HfMoNb2 (space group #225)
functional: r2SCAN, intrinsic part, bands filled at 300 K
spin Hall conductivity in r2SCAN: -95 ħ/e S/cm
spin Hall conductivity in r2SCAN with the spin along its own flow: 0 ħ/e S/cm

ordered Hf0.5Zr0.5N (space group #194)
functional: r2SCAN, intrinsic part, bands filled at 300 K
spin Hall conductivity in r2SCAN: -11 ħ/e S/cm
spin Hall conductivity in r2SCAN with the spin along its own flow: 22 ħ/e S/cm

SSbSc2 (space group #166)
functional: r2SCAN, intrinsic part, bands filled at 300 K
spin Hall conductivity in r2SCAN: -37 ħ/e S/cm
spin Hall conductivity in r2SCAN with the spin along its own flow: 20 ħ/e S/cm

Ni2Bi3 (space group P63/mmc)
functional: r2SCAN, intrinsic part, bands filled at 300 K
spin Hall conductivity in r2SCAN: 497 ħ/e S/cm
spin Hall conductivity in r2SCAN with the spin along its own flow: 114 ħ/e S/cm

Ag5Li5Mg2 (space group #12)
functional: r2SCAN, intrinsic part, bands filled at 300 K
spin Hall conductivity in r2SCAN: 104 ħ/e S/cm
spin Hall conductivity in r2SCAN with the spin along its own flow: 146 ħ/e S/cm

C2Hf2Zr (space group #12)
functional: r2SCAN, intrinsic part, bands filled at 300 K
spin Hall conductivity in r2SCAN: -163 ħ/e S/cm
spin Hall conductivity in r2SCAN with the spin along its own flow: 159 ħ/e S/cm

BiPd2Te3 (space group #164)
functional: r2SCAN, intrinsic part, bands filled at 300 K
spin Hall conductivity in r2SCAN: -144 ħ/e S/cm
spin Hall conductivity in r2SCAN with the spin along its own flow: 64 ħ/e S/cm

B4Ta3Ti (space group #8)
functional: r2SCAN, intrinsic part, bands filled at 300 K
spin Hall conductivity in r2SCAN: -648 ħ/e S/cm
spin Hall conductivity in r2SCAN with the spin along its own flow: 187 ħ/e S/cm

GeHf2 (space group #194)
functional: r2SCAN, intrinsic part, bands filled at 300 K
spin Hall conductivity in r2SCAN: -445 ħ/e S/cm

AsCuIn2Te2 (space group #119)
functional: r2SCAN, intrinsic part, bands filled at 300 K
spin Hall conductivity in r2SCAN: 3 ħ/e S/cm
spin Hall conductivity in r2SCAN with the spin along its own flow: 5 ħ/e S/cm

TaBSe (space group P-3m1)
functional: r2SCAN, intrinsic part, bands filled at 300 K
spin Hall conductivity in r2SCAN: -249 ħ/e S/cm
spin Hall conductivity in r2SCAN with the spin along its own flow: 367 ħ/e S/cm

NiSbZn (space group #216)
functional: r2SCAN, intrinsic part, bands filled at 300 K
spin Hall conductivity in r2SCAN: 475 ħ/e S/cm
spin Hall conductivity in r2SCAN with the spin along its own flow: 0 ħ/e S/cm

BiCa2In5 (space group #123)
functional: r2SCAN, intrinsic part, bands filled at 300 K
spin Hall conductivity in r2SCAN: 697 ħ/e S/cm

AlHf2Si2 (space group #127)
functional: r2SCAN, intrinsic part, bands filled at 300 K
spin Hall conductivity in r2SCAN: -467 ħ/e S/cm
spin Hall conductivity in r2SCAN with the spin along its own flow: 332 ħ/e S/cm

LiAu3Sn4 (space group P63mc)
functional: r2SCAN, intrinsic part, bands filled at 300 K
spin Hall conductivity in r2SCAN: 381 ħ/e S/cm

HfSbSc (space group #139)
functional: r2SCAN, intrinsic part, bands filled at 300 K
spin Hall conductivity in r2SCAN: 100 ħ/e S/cm
spin Hall conductivity in r2SCAN with the spin along its own flow: 137 ħ/e S/cm

Sc4GeTe3 (space group Pm-3m)
functional: r2SCAN, intrinsic part, bands filled at 300 K
spin Hall conductivity in r2SCAN: -30 ħ/e S/cm
spin Hall conductivity in r2SCAN with the spin along its own flow: 0 ħ/e S/cm